Computed values

1. Ba3 In1 La1 Se6 in R-3c, No. 167: DFT-HSE06 calculated least direct gap 2.55 eV, calculated band gap with spin-orbit coupling 2.43 eV
2. Al4 Fe3 Ni1 in P4/mmm, No. 123: DFT-r2SCAN wavelength (dip in reflectance) 460 nm, reflectance (dip in reflectance) 46 %